DFT results

compound	symmetry	method	reflectance at 450 nm [%]	reflectance at 550 nm [%]	reflectance at 633 nm [%]	reflectance at 650 nm [%]
GdAg2Si2	I4/mmm	DFT-r2SCAN	45	49	48	47